{"compound": "Cl impurity at the Sigma 3 (112) symmetric tilt boundary about [1-10] in bcc W", "system": "one solute atom per 0.74 nm²", "method": "GGA-PBEsol", "remark": "the same calculation in r2SCAN missed its lab check", "impurity segregation energy from substitutional solution in bulk tungsten, energetically most favourable site (negative if bound) [eV]": -0.70}